We ran r²SCAN+rVV10 on Mn2Hg15S3 (space group C2/m) and found that its magnetization M is 0.00 Bohr magnetons per atom.